PbCs2Te2 (space group Ibam), (001) plane strained biaxially by -2.4%
functional: HSE06 hybrid DFT
remark: doubtful
reciprocal of the direction-averaged inverse hole effective mass: 0.975 mₑ